Crystal; Symmetry; Case; Functional; Remark; Formation energy E_f [eV]
ordered Cd0.5Zn0.5Se0.75Te0.25; Pm, No. 6; Te_i× defect, 32-atom simulation cell, with respect to the elemental phases; PBEsol; -; 1.81
Ga5Al2P7; R3m, No. 160; P_Ga× defect (site 4 of 5), 42-atom simulation cell, with respect to the elemental phases; PBEsol; -; 2.70
ordered Ga0.125Al0.875As0.5Sb0.5; R3, No. 146; Ga_As× defect (next to 3 Al and 1 Ga), 32-atom simulation cell, with respect to the elemental phases; PBEsol; -; 1.22
ScAgTe2; P2/m, No. 10; Va_Te× defect (site 2 of 2), 32-atom simulation cell, with respect to the elemental phases; PBEsol; -; 1.74
V5B2C; I4/mcm, No. 140; C_B× defect, 32-atom simulation cell, with respect to the elemental phases; r2SCAN; -; 0.12
Al2S3 (aluminium sulfide); C2/m, No. 12; Al_S× defect (site 3 of 3), in the aluminum-rich limit, using a cell of 60 atoms; AM05; doubtful: it includes the strain energy of another functional's geometry; 2.38
PtCo7Si3Ge; Pm, No. 6; B_i× defect, 24-atom simulation cell, with respect to the elemental phases; PBEsol; -; 0.92
Mo2CoAl9; P1, No. 1; Va_Al× defect (site 2 of 5), 36-atom simulation cell, with respect to the elemental phases; AM05; doubtful: it includes the strain energy of another functional's geometry; 2.06
La2Pd3IrSn4; P-4m2, No. 115; Va_Sn× defect (site 1 of 3), 30-atom simulation cell, with respect to the elemental phases; N12; doubtful: it includes the strain energy of another functional's geometry; 2.15
MnSnSe4; -; Va_Se× defect (next to 1 Mn and 2 Sn) in a sheet, 36-atom simulation cell, with respect to the elemental phases; r2SCAN; -; 0.71
Ti8Al4C3N; P2/m, No. 10; Va_Al× defect (site 2 of 2), 32-atom simulation cell, with respect to the elemental phases; PET-OMat-S (machine-learned potential); -; 2.56
ordered Hf0.5Ti0.5Cr2; F-43m, No. 216; Cr_Ti× defect, 24-atom simulation cell, with respect to the elemental phases; r2SCAN; -; 1.56
HfMoCr4; F-43m, No. 216; Va_Cr× defect, 24-atom simulation cell, with respect to the elemental phases; SevenNet-0 (machine-learned potential); -; 2.11
SrMg5Y4; P4/mmm, No. 123; Va_Mg× defect (site 3 of 3), 40-atom simulation cell, with respect to the elemental phases; PBEsol; -; 1.65
Ta2MoCo8Ni; P3m1, No. 156; Va_Co× defect (next to 12 Co, 3 Mo and 1 Ta), 36-atom simulation cell, with respect to the elemental phases; PBEsol; -; 2.24
K2SnTeO6; R3; neutral Te interstitial, 30-atom cell, from the pure elements; r2SCAN+D3(BJ); -; 4.19